Experiment gives PCl5 (P4/n) a formation enthalpy of -443.8 kJ/mol, or -0.7666 eV/atom. When PCl5 in P-43m (compare: elements) is calculated with RPBE, the volume in RPBE is 34.19 Å³ per atom and the formation energy in RPBE is -0.574 eV per atom.